BeCd4Se5 (I-4, no. 82) | r²SCAN | lowest optical phonon at the zone centre (negative if imaginary): 52.42 cm⁻¹ | mean lattice thermal conductivity at 300 K: 4.382 W/(m K) | lattice thermal conductivity across the c axis at 300 K: 4.522 W/(m K) | lattice thermal conductivity along the c axis at 300 K: 4.103 W/(m K) | mean lattice thermal conductivity at 300 K with a single isotope of each element: 4.455 W/(m K)
1T-PdTe2, under uniaxial strain of -2.25% in the [0001] direction | PET-OMat-S (machine-learned potential) | lowest optical phonon at the zone centre (negative if imaginary): 69.90 cm⁻¹